First-principles data

rhombohedral BN | hybrid DFT (HSE06) | HSE06 hole complexity factor 16.7 | mh* in the lightest direction (HSE06) 0.64 m_0 | maximum effective mass of holes over all directions with the HSE06 hybrid functional 4.42 m_0 | assured Nv*K* for holes (HSE06) 16.7 | assured m*_DOS,h (HSE06) 5.85 m_0
hexagonal NiS | DFT (r2SCAN) | magnetization M 0.0 μB/atom
Mn2BPN4 in I-4 | hybrid DFT (HSE06) | theoretical band gap 2.9 eV
BaFe2N2 in Ibam | DFT (r2SCAN) | magnetization M 0.0 μB/atom